Formula  System  Method  Remark  Log10 of the rate constant of the reaction from the adsorbed state in s⁻¹ (250 °C)
a-Si3N4 surface bearing 4.3 NH2 groups and 4.3 NH groups per nm²  reaction Mo(CO)6 → MoC6O6(NH2)* (in which the surface's Si-N bond parts, with what it took from the surface in brackets) at a full inhibitor layer of CF3COOH (bound by CF3COOH + NH2* → C2O2F3* + NH3; 3.4 per nm²), lateral cell area 1.16 nm², under 10 Pa of gas  transition-state theory on optB88-vdW//r²SCAN+rVV10  not checked against measurements; its edge-sharing tetrahedra may be unusually reactive; one patch of a glass that a learned potential made; the slab has a lower form; with estimated vibrations  -10.2
amorphous SiO2 surface bearing 4.1 OH groups per nm²  reaction Ru(dmbd)(CO)3 → Ru(dmbd)(CO)2* + CO (Ru(dmbd)(CO)3 = tricarbonyl(2,3-dimethylbutadiene)ruthenium) at a full inhibitor layer of trimethoxy(propyl)silane (bound by Si(nPr)(OMe)3 + H* → SiC5H13O2* + CH4O; 2.8 per nm²), less one molecule per cell,, lateral cell area 1.45 nm², under 10 Pa of gas  transition-state theory on optB88-vdW//r²SCAN+rVV10  not checked against measurements; from a constrained structure, not a true saddle; one patch of a glass that a learned potential made; the products lie above the transition state; the slab has a lower form; with estimated vibrations  -9.8
amorphous Al2O3 surface bearing 7.2 OH groups per nm²  reaction MoCp2H2 → MoH(C5H5)2* + H* (MoCp2H2 = bis(cyclopentadienyl)dihydridomolybdenum), lateral cell area 1.11 nm², under 10 Pa of gas  transition-state theory on HSE06-D3(BJ)//r²SCAN+rVV10  r2SCAN+rVV10 missed its lab check on sticking probabilities; one patch of a glass that a learned potential made; the slab has a lower form; with estimated vibrations  -7.5
amorphous HfO2 surface bearing 6.7 OH groups per nm²  reaction Hf(NMe2)4 → HfC8H24N4(H)* (in which the surface's O-H bond parts, with what it took from the surface in brackets; Hf(NMe2)4 = tetrakis(dimethylamido)hafnium) at a full inhibitor layer of bis(dimethylamino)dimethylsilane (bound by SiMe2(NMe2)2 + H* → SiC4H12N* + C2H7N; 1.7 per nm²), less one molecule per cell,, lateral cell area 1.19 nm², under 10 Pa of gas  transition-state theory on HSE06-D3(BJ)//r²SCAN+rVV10  not checked against measurements; one patch of a glass that a learned potential made; other bonds change too; with estimated vibrations  9.0
bare TiN(100) slab  reaction [C5H9O2]* + Ru(tmm)(CO)3 → [C5H9O2]Ru(tmm)(CO)2* + CO (Ru(tmm)(CO)3 = tricarbonyl(trimethylenemethane)ruthenium) at a full inhibitor layer of pivalic acid (bound by tBuCOOH → C5H9O2* + ½ H2; 3.9 per nm²), less one molecule per cell,, lateral cell area 1.78 nm², under 10 Pa of gas  transition-state theory on optB88-vdW//r²SCAN+rVV10  not checked against measurements; from a constrained structure, not a true saddle; with estimated vibrations  -43.6
bare Ru(0001) surface  reaction [C5H14NSi]* + HfCp(NMe2)3 → NMe2* + [C5H14NSi]Hf(C5H5)(NMe2)2* (HfCp(NMe2)3 = (cyclopentadienyl)tris(dimethylamido)hafnium) at a full inhibitor layer of (dimethylamino)trimethylsilane (bound by SiMe3(NMe2) → SiC5H14N* + ½ H2; 1.9 per nm²), lateral cell area 1.57 nm², under 10 Pa of gas  transition-state theory on optB88-vdW//r²SCAN+rVV10  not checked against measurements; from a constrained structure, not a true saddle; with estimated vibrations  -17.0